Simulation summary

HSE06 run on Co₂C [Pnnm, no. 58], +1.2% uniaxial strain along [100] finished: mean density of states in a window of roughly ±0.2 eV centred on EF = 0.477 states/eV per atom, E_strain = 0.959 meV/atom, σ (uniaxial, tension positive) = 3.096 GPa
PBEsol run on In₂AlGaSe₄ [P1, no. 1] finished: lowest zone-center optical phonon frequency (negative if imaginary) = 10.86 cm^-1